First-principles data

* MgZnO₂:Nb (Pmc2₁, No. 26) with Nb substituting for 3.12% of the Zn (6.6×10²⁰ cm⁻³), ordered alloy, periodic array of neutral dopants, at the undoped r2SCAN lattice, no spin-orbit coupling: TASK on r²SCAN geometries (remark: the same calculation in HSE06 missed its lab check) optical band gap widening of the undoped host with the same number of electrons in the rigid-band model 0.695 eV, Drude effective mass of the dopant-free host with as many conduction electrons, modelled with rigid bands 0.459 m0, bare plasma frequency ωp of the pristine host under rigid-band n-type doping to the same carrier density 1.41 eV
* amorphous phase of In-Ga-Zn-O with 3:1:2 cation stoichiometry, Ga atom (bonded to 4 O; 3.15 Å from the defect) at an O vacancy (charge +2; the missing O was bonded to 2 In and 1 Zn; nearest metals Zn at 2.2 Å, In at 2.6 Å, In at 2.6 Å, Zn at 2.9 Å and In at 3.1 Å): HSE06 on r²SCAN geometries (remark: such values missed their lab check; a learned potential made the glass) quadrupole interaction constant C_Q of the ⁷¹Ga nucleus -10.5 MHz
* amorphous Ga-Zn-O with Ga:Zn = 1:2, Zn atom (with a share of the trapped electrons; neighbours O at 1.94, 2.00 and 2.21 Å; nearest metal Zn at 2.48 Å; 2.31 Å from the defect) at interstitial H (charge -1; as a hydroxyl; nearest metals Zn at 2.3 Å, Zn at 2.4 Å, Zn at 2.6 Å, Zn at 2.7 Å and Ga at 3.0 Å): DFT-r2SCAN (remark: not checked against measurements; a learned potential made the glass; metals trap two of the electrons, and in HSE06 such forms are almost never as stable as charge +1; includes a lasting rearrangement of the glass; without the cell's charged background, about 0.2 eV higher per unit of positive charge; with the core hole its sign may differ) Zn 1s BE shift (initial state only) vs. mean Zn BE of the defect-free film 0.34 eV, defect-induced initial-state shift in the Zn 1s binding energy of the same atom 0.86 eV
* (0001) face of bare cobalt, ordered monolayer of the thiol C18H38S (R-SH → RS* + ½ H2, R = octadecyl), 4.76 molecules per nm², 1 per cell: rev-vdW-DF2 (remark: this kind of calculation missed its lab check; such tilts were far too large) tail tilt angle θ from the surface normal 38 °
* amorphous Ga-Zn-O with Ga:Zn = 1:1, mean spectrum of 8 random O atoms, defect-free, quenched sample 2, 1 eV broadening, energy scale calibrated to ZnO's measured peak: r²SCAN with half a core hole (remark: such values missed their lab check; a learned potential made the glass) O K-edge absorption onset at a cross section of 0.25 Mb 532.27 eV, O K-edge XAS centroid (528–548 eV) 539.12 eV, O K-edge XAS peak position (1st of 2 peaks) 534.7 eV, O K-edge absorption peak energy (2nd of 2 peaks) 537.2 eV
* wurtzite GaN (space group P63mc), Cd on Ga's site next to Fe on Ga's site, charge -1, spin 5/2, about Cs symmetry, nucleus: Ga with 4 N at 1.94 to 1.95 Å, 3.17 Å from the atom with the most spin, mean of 2 alike, the higher in isotropic coupling's size of 2 such: DFT-HSE06 (remark: the isotropic part lacks core polarization) smallest-magnitude principal value of the ⁶⁹Ga hyperfine tensor 5.06 MHz, gallium-69 hyperfine parameter along the principal axis of second-strongest coupling 5.85 MHz, ⁶⁹Ga A-tensor eigenvalue of largest magnitude 8.07 MHz
* clean NiSi(010) slab (Miller indices referred to the Pnma cell with b shortest), F atom (bonded to Ta; F-Ta 1.84 Å) of intact adsorbed TaF5, coverage 0.89 per nm²: r²SCAN ΔSCF on r²SCAN+rVV10 geometries (remark: its lab check passed, but had no case like this; the thin slab distorts; the surface is metastable, as it has a lower form; partly dissociated, with a bond stretched by over 18%; at best metastable, as a reacted form is lower) F 1s binding energy (referenced to the Fermi level, calibrated to one measured line) 685.67 eV
* the reaction CoCl2* → CoCl* + Cl* on Si-terminated CoSi2(111) precovered with 10.8 H per nm², 1.12 nm² cell: harmonic transition-state theory on r²SCAN+rVV10//rev-vdW-DF2 (remark: the same calculation in rev-vdW-DF2 missed its lab check on clean surfaces' barriers) log₁₀ of the forward rate constant kf (s⁻¹) at 200 °C 2.1, log₁₀ of the forward rate constant kf (s⁻¹) at 300 °C 4.0, log₁₀ of the forward rate constant kf (s⁻¹) at 400 °C 5.3, log10 of the reverse reaction rate per site in s⁻¹ at unit coverages and 300 °C 1.1, log10 of the probability of reaction per impinging gas molecule at 300 °C, provided the layer does not block it 0.0
* the aqueous equilibrium [Ag(C5H7O2)(H2O)] ⇌ [Ag(C5H7O2)(OH)]⁻ + H⁺, ligand, in any protonation state: acetylacetonate: PBE0-D3(BJ)/SMD//B3LYP-D4 with no outer waters and a literature proton hydration energy (remark: the same calculation in ωB97M-V/SMD missed its lab check; the method's mean absolute error on like measurements is 4.1 log units) pK_a at 25 °C 13.1
* wurtzite zinc oxide (space group P6₃mc, No. 186), Ag-on-Zn substitution adjacent to a S-on-O substitution, charge 0, spin 1/2, about C3v symmetry, nucleus: Zn with 4 O at 1.95 to 2.01 Å, 2.95 Å from the atom with the most spin, mean of 3 alike: PBEsol on HSE06 geometries (remark: the isotropic part lacks core polarization) ⁶⁷Zn isotropic hyperfine interaction A_iso -3.17 MHz, b(⁶⁷Zn) (hyperfine convention A∥ = a + 2b) 0.50 MHz
* amorphous Ga-Zn-O with Ga:Zn = 1:5, O atom (neighbours Ga at 1.79 Å (which has 4 O), Zn at 1.92 Å (3 O), Zn at 1.93 Å (4 O); 2.71 Å from the defect) at an O vacancy (charge 0; the missing O was bonded to 1 Ga and 2 Zn; nearest metals Ga at 1.6 Å, Zn at 1.6 Å, Zn at 1.7 Å, Zn at 3.2 Å and Ga at 3.3 Å), 1 eV broadening, energy scale calibrated to ZnO's measured peak: r²SCAN with half a core hole (remark: such values missed their lab check; a learned potential made the glass) O K-edge absorption onset at a cross section of 0.25 Mb 531.93 eV, O K-edge XAS centroid (528–548 eV) 538.90 eV, O K-edge XAS peak position (1st of 2 peaks) 536.7 eV, O K-edge absorption peak energy (2nd of 2 peaks) 541.4 eV
* third transition state in the aqueous cleavage of the Si-H bond of SiH(OH)2-H by F⁻, 3 further explicit waters, etchant at 1 mol/L, associative path; at this point: H transfer: ωB97M-V/SMD//B3LYP-D4 IAO atomic charge at the Si centre 1.69 e, IAO charge on the leaving H -0.46 e
* bare β-Ga2O3(010), Cl atom (bonded to 2 Ga of the surface) of reacted ZrCl4 (split into Cl3Zr (on Ga and O) and Cl (on Ga)), coverage 0.73 per nm²: PBEsol ΔSCF on r²SCAN+rVV10 geometries (remark: not checked against measurements; the surface is metastable, as it has a lower form; other products may be lower) Cl 2p3/2 XPS chemical shift referenced to the Cl atom bonded to Zr in the free ZrCl₄ molecule -0.39 eV
* gaseous GeMeBr3, name: tribromo(methyl)germane: binary-encounter-Bethe (BEB) theory on G0W0 levels//ωB97X-D3(BJ) (remark: not checked against measurements) total ionization cross section at an incident electron energy of 12 eV 0.822 Å², total ionization cross section at an incident electron energy of 15 eV 3.79 Å², total ionization cross section at an incident electron energy of 20 eV 8.67 Å², total ionization cross section at an incident electron energy of 30 eV 14.7 Å², total ionization cross section at an incident electron energy of 50 eV 18.7 Å², total ionization cross section at an incident electron energy of 70 eV 18.9 Å²
* Si-rich hydrogenated amorphous silicon nitride (a-SiN:H, 13 at.% H, Si₅₂N₅₆H₁₆ supercell), one Ar atom, at one cell's bottleneck, in a ring of 6 Si and 4 N atoms, centred 1.83 Å from the nearest atom of the undisturbed glass, closest contact Ar to N 2.42 Å: r²SCAN on r²SCAN+rVV10 geometries (remark: not checked against measurements; the glass is a bond-switching model) permeation energy barrier ΔE_perm (top of the easiest pathway through the glass, with the free gas as zero) 5.26 eV, diffusion energy barrier ΔE_diff (top of the easiest pathway through the glass, with the lowest-energy site as zero) 5.11 eV
* one adsorbed Ni atom on an Ir(110) substrate: DFT-PBEsol energy change on swapping places with a surface atom 0.551 eV